Calculated properties

RPBE on rescaled r2SCAN geometries predicts that S trapped at a vacancy of Si in MoSi2 (I4/mmm) (S next to 5 Mo and 9 Si, including the vacancy's formation, S taken from H2S with release of H2, removed Si referred to the pure element) (remark: not checked against measurements; vacancy energies converge slowly with the cell's size in this crystal) has an E_sol (no ZPE) of 2.03 eV and a ΔE_sol (with r2SCAN ZPE correction) of 1.95 eV.
r2SCAN+rVV10 on r2SCAN geometries predicts that Sn_i in a-C:H with 36 at.% H (q = +1, midgap Fermi level, mean over the most stable site in each supercell) (remark: not checked against measurements; the glass is a bond-switching model; charge or spin leaves the guest in some cells) has an E_sol (ref. bulk Sn) of 2.57 eV and a solution energy referenced to the isolated Sn atom of -0.82 eV.
RPBE on r2SCAN geometries predicts that Cd incorporated on the N sublattice in TaN (P-62m) (remark: not checked against measurements; may not be converged with the cell's size) has a dissolution energy of Cd with bulk Cd and N2 as reference states of 10.82 eV.
r²SCAN gives Mn incorporated on the Zr sublattice in ZrSi2 (Cmcm) (element-rich limits at μi = μi(pure element) or where a vacancy formation energy reaches zero, other compounds neglected) (remark: not checked against measurements) a Mn impurity formation energy in the Zr-rich limit, referenced to bulk Mn of 2.28 eV and a Mn impurity formation energy in the Si-rich limit, referenced to bulk Mn of 0.69 eV.
rev-vdW-DF2 on r2SCAN+rVV10 geometries gives one H2O molecule in BSG oxide with a 4:15 B-to-Si atomic ratio (simulation cell Si30B8O72) (most stable site in a single supercell, center 2.06 Å from the nearest unperturbed host atom, shortest guest–host distance d(O–B) = 1.70 Å) (remark: not checked against measurements; the glass is a bond-switching model) a binding energy of the dissolved species in the host (free gas as zero, negative if bound) of -0.52 eV.
RPBE on r2SCAN geometries gives interstitial Fe in Mo2N (I41/amd) (remark: not checked against measurements; the host's order may not be its lowest; the perfect host can distort, which makes this less sure) a dissolution energy of Fe, referenced to bulk Fe of 3.16 eV.
optB86b-vdW on r2SCAN geometries gives Fe incorporated on the W sublattice in W2C (P-31m) (element-rich limits at μi = μi(pure element) or where a vacancy formation energy reaches zero, other compounds neglected) (remark: not checked against measurements) a Fe impurity formation energy in the W-rich limit, referenced to bulk Fe of 0.51 eV and a Fe impurity formation energy in the C-rich limit, referenced to bulk Fe of 0.44 eV.
PBEsol on r2SCAN geometries predicts that Ag on Ni's site in NiSi2 (Fm-3m) (rich limits set by the pure elements or spontaneous vacancies, ignoring other compounds) (remark: not checked against measurements) has an Ag impurity formation energy in the Ni-rich limit, referenced to bulk Ag of 3.51 eV and an Ag impurity formation energy in the Si-rich limit, referenced to bulk Ag of 2.15 eV.
PBEsol on r2SCAN geometries gives an excess Rh atom in non-crystalline Zr2Al2O7 (q = +1, midgap Fermi level, mean over the most stable site in each supercell) (remark: not checked against measurements; a learned potential made the glass) an E_sol (ref. bulk Rh) of 1.96 eV and a solution energy referenced to the isolated Rh atom of -4.71 eV.
PBEsol on r2SCAN geometries predicts that Ge incorporated on the Mo sublattice in MoN (Pnma) (element-rich limits at μi = μi(pure element) or where a vacancy formation energy reaches zero, other compounds neglected) (remark: not checked against measurements; the perfect host can distort, which makes this less sure) has a Ge impurity formation energy in the Mo-rich limit, referenced to bulk Ge of 3.40 eV and a Ge impurity formation energy in the N-rich limit, referenced to bulk Ge of 2.33 eV.
optB86b-vdW on r2SCAN geometries gives a Cr substitutional in Ta (Im-3m) (remark: not checked against measurements) a dissolution energy of Cr, referenced to bulk Cr of 0.42 eV.
optB86b-vdW on r2SCAN geometries predicts that interstitial Ir in TaSi2 (P6222) (remark: not checked against measurements) has a dissolution energy of Ir, referenced to bulk Ir of 2.53 eV.
r²SCAN gives an excess Mo atom in non-crystalline As2Se3 (q = +4, midgap Fermi level, mean over the most stable site in each supercell) (remark: not checked against measurements; a learned potential made the glass; the guest binds to a flaw of the glass in some cells) an E_sol (ref. bulk Mo) of 2.48 eV and a solution energy referenced to the isolated Mo atom of -3.13 eV.
PBEsol on r2SCAN geometries gives an excess Zr atom in non-crystalline Si3N4 (q = +4, midgap Fermi level, mean over the most stable site in each supercell) (remark: not checked against measurements; a learned potential made the glass; the guest binds to a flaw of the glass in some cells; this method may prefer other sites) an E_sol (ref. bulk Zr) of 2.39 eV and a solution energy referenced to the isolated Zr atom of -4.40 eV.
r2SCAN+rVV10 on r2SCAN geometries predicts that one Ti interstitial in organosilicate glass (SiCOH) with one CH3 per Si (q = +1, midgap Fermi level, mean over the most stable site in each supercell) (remark: not checked against measurements; the glass is a bond-switching model) has an E_sol (ref. bulk Ti) of 1.54 eV and a solution energy referenced to the isolated Ti atom of -3.33 eV.
HSE06 on r2SCAN geometries predicts that an excess Ni atom in non-crystalline AlN (q = +2, midgap Fermi level, mean over the most stable site in each supercell) (remark: not checked against measurements; a learned potential made the glass) has a solution energy referenced to the isolated Ni atom of -1.91 eV.
PBEsol on r2SCAN geometries predicts that V on Al's site in PtAl2 (Fm-3m) (rich limits set by the pure elements or spontaneous vacancies, ignoring other compounds) (remark: not checked against measurements) has a V impurity formation energy in the Pt-rich limit, referenced to bulk V of 0.38 eV and a V impurity formation energy in the Al-rich limit, referenced to bulk V of 1.67 eV.
optB86b-vdW on r2SCAN geometries gives Mn incorporated on the Nb sublattice in NbN (P-6m2) (remark: not checked against measurements) a solution energy of Mn relative to bulk Mn and bulk Nb of 2.35 eV.
PBEsol on r2SCAN geometries gives vanadium incorporated on the Al sublattice in Ru2Al3 (I4/mmm) (most favorable crystallographically distinct site) (remark: not checked against measurements) a solution energy of V relative to bulk V and bulk Al of 0.48 eV.
PBEsol on rescaled r2SCAN geometries predicts that a Br interstitial defect in ZrN (Fm-3m) (lowest-energy site, kick-out configuration with Br on the N site, Br coordinated by 4 N and 6 Zr, host N displaced from lattice sites, Br referenced to Br2 gas) (remark: not checked against measurements; the small cell strains the interstitial, raising its energy) has an E_sol (no ZPE) of 8.90 eV and a ΔE_sol (with r2SCAN ZPE correction) of 8.93 eV.
r2SCAN+rVV10 on r2SCAN geometries predicts that an extra W atom in amorphous Zr2Al2O7 (charge +1, Fermi level at mid-gap, mean over cells' lowest sites) (remark: not checked against measurements; a learned potential made the glass) has an E_sol (ref. bulk W) of 3.27 eV and a solution energy referenced to the isolated W atom of -5.08 eV.
r²SCAN predicts that Cr incorporated on the Si sublattice in CoSi2 (Fm-3m) (remark: not checked against measurements) has a solution energy of Cr relative to bulk Cr and bulk Si of 0.91 eV.
PBEsol on r2SCAN geometries gives interstitial Fe in Pd2Si (P-62m) (remark: not checked against measurements) a dissolution energy of Fe, referenced to bulk Fe of 1.12 eV.
r²SCAN predicts that Ar bound to the Al vacancy in Mo3Al (Pm-3n) (12 Mo neighboring Ar, counting the cost of forming the Al vacancy, chemical potentials from gas-phase Ar and elemental Al) (remark: not checked against measurements) has an E_sol (no ZPE) of 10.31 eV and a heat of solution with zero-point correction of 10.33 eV.
optB86b-vdW on r2SCAN geometries predicts that Ag incorporated on the Zr sublattice in ZrC (Fm-3m) (element-rich limits at μi = μi(pure element) or where a vacancy formation energy reaches zero, other compounds neglected) (remark: not checked against measurements) has an Ag impurity formation energy in the Zr-rich limit, referenced to bulk Ag of 6.47 eV and an Ag impurity formation energy in the C-rich limit, referenced to bulk Ag of 5.29 eV.
PBEsol on r2SCAN geometries predicts that Rh incorporated on the Ti sublattice in TiB2 (P6/mmm) (remark: not checked against measurements; may not be converged with the cell's size) has a solution energy of Rh relative to bulk Rh and bulk Ti of 4.54 eV.
r2SCAN+rVV10 on rescaled r2SCAN geometries gives F bound to the B vacancy in HfB2 (P6/mmm) (3 Hf and 4 B around the F atom, energy to form the vacancy counted, F2 gas as the F source, removed B placed in a pure B reservoir) (remark: not checked against measurements) an E_sol (no ZPE) of 2.71 eV and a ΔE_sol (with r2SCAN ZPE correction) of 2.77 eV.
r²SCAN gives an excess K atom in non-crystalline MoN (relaxed from the largest voids, site-averaged) (remark: not checked against measurements; a learned potential made the glass; the glass settled further at some sites; an estimate, as the glass settled further at some sites) an E_sol (ref. bulk K) of 2.10 eV.
optB86b-vdW on r2SCAN geometries gives Pd on Al's site in Ti2AlN (P63/mmc) (remark: not checked against measurements) a solution energy of Pd relative to bulk Pd and bulk Al of 0.03 eV.
r²SCAN gives an excess Bi atom in non-crystalline Hf41Si11N48 (relaxed from the largest voids, site-averaged) (remark: not checked against measurements; a learned potential made the glass) an E_sol (ref. bulk Bi) of 1.98 eV.
PBEsol on rescaled r2SCAN geometries predicts that O bound to the Mo vacancy in MoP (P-6m2) (O coordinated by 2 Mo and 4 P, vacancy formation energy included, O from H2O releasing H2, removed Mo referenced to elemental Mo) (remark: not checked against measurements) has an E_sol (no ZPE) of 4.25 eV and a ΔE_sol (with r2SCAN ZPE correction) of 4.02 eV.
RPBE on r2SCAN geometries gives Y incorporated on the Al sublattice in NiAl (Pm-3m) (remark: not checked against measurements) a solution energy of Y relative to bulk Y and bulk Al of 1.89 eV.